Calculated properties

We ran DFT-r2SCAN on a C–Si defect pair (C_O–Si_Al) in α-alumina in R-3c (charge -1, C1 symmetry, atom: the defect's Si, with 1 C and 5 O as neighbours) and found that its highest local vibrational mode (LVM) frequency with only this atom allowed to move is 605 cm-1, its middle principal Einstein frequency of the atom with the rest of the lattice held fixed is 441 cm-1 and its lowest principal Einstein frequency of the atom with the rest of the lattice held fixed is 382 cm-1.
We ran DFT-r2SCAN on C on O's site next to Si on Hf's site in monoclinic HfO2 in P21/c (charge +4, at a 3-fold site of O, C1 symmetry, atom: the defect's Si, with 4 O and 1 C as neighbours) and found that its highest local vibrational mode (LVM) frequency with only this atom allowed to move is 643 cm-1, its middle principal Einstein frequency of the atom with the rest of the lattice held fixed is 533 cm-1 and its lowest principal Einstein frequency of the atom with the rest of the lattice held fixed is 476 cm-1.
When C on Si's site next to O on C's site in 4H-SiC in P63mc (4H polytype, charge +2, Cs symmetry, atom: the defect's O, with 3 Si as neighbours) is calculated with DFT-r2SCAN, the highest local vibrational mode (LVM) frequency with only this atom allowed to move is 519 cm-1, the middle principal Einstein frequency of the atom with the rest of the lattice held fixed is 504 cm-1 and the lowest principal Einstein frequency of the atom with the rest of the lattice held fixed is 407 cm-1.
We ran PBEsol at r2SCAN's lattice on an As–Si defect pair (As_Si–Si_i) in c-silicon (charge +1, C1 but nearly Cs symmetry, atom: the defect's Si, with 6 Si and 1 As as neighbours) (remark: the structure may be metastable in r2SCAN; further local modes may be missing) and found that its highest local vibrational mode (LVM) frequency with only this atom allowed to move (64-site supercell, single-k-point sampling) is 343 cm-1.
When a B–C defect pair (B_Si–C_Si) in beta-silicon nitride (charge +1, Cs symmetry, atom: the defect's C, with 3 N as neighbours) is calculated with DFT-r2SCAN (remark: further local modes may be missing), the highest local vibrational mode (LVM) frequency with only this atom allowed to move is 1092 cm-1, the middle principal Einstein frequency of the atom with the rest of the lattice held fixed is 1037 cm-1 and the lowest principal Einstein frequency of the atom with the rest of the lattice held fixed is 677 cm-1.
We ran DFT-r2SCAN on a S–N defect pair (S_N–N_i) in wurtzite gallium nitride in P63mc (charge 0, Cs symmetry, atom: the defect's N, with 1 S and 3 Ga as neighbours) and found that its highest local vibrational mode (LVM) frequency with only this atom allowed to move is 792 cm-1, its middle principal Einstein frequency of the atom with the rest of the lattice held fixed is 762 cm-1 and its lowest principal Einstein frequency of the atom with the rest of the lattice held fixed is 376 cm-1.
We ran PBEsol at r2SCAN's lattice on an Al-for-Si substitution in low quartz (silica) (charge -1, C2 symmetry, atom: the defect's Al, with 4 O as neighbours) and found that its highest local vibrational mode (LVM) frequency with only this atom allowed to move is 565 cm-1.
When a Cu–H defect pair (Cu_Zn–H_i) in wurtzite zinc oxide in P63mc (charge 0, Cs symmetry, atom: the defect's H, with 1 O and 1 Cu as neighbours) is calculated with DFT-r2SCAN, the highest local vibrational mode (LVM) frequency with only this atom allowed to move is 3192 cm-1, the middle principal Einstein frequency of the atom with the rest of the lattice held fixed is 782 cm-1 and the lowest principal Einstein frequency of the atom with the rest of the lattice held fixed is 732 cm-1.